DFT results

CsGaH4 (Pnma), (100) surface, 14.8 Å film / vdW-DF3-opt2 / ionization potential: 6.16 eV
MgY2Se3 (I4/mmm), (001) surface, 8.6 Å film / DFT (r2SCAN) / density of states within about 0.2 eV of the Fermi level: 0.545 states/eV per atom